Simulation summary

Calculations on rhombohedral ordered Cd₀.₆₂₅Hg₀.₃₇₅S₀.₈₇₅Se₀.₁₂₅ (R3m) (+4.5% [0001] uniaxial strain, lateral dimensions fixed) with PET-OMat-S (machine-learned potential) yield a strain energy per atom of 13.61 meV atom⁻¹ and a uniaxial stress (tension positive) of 3.509 GPa.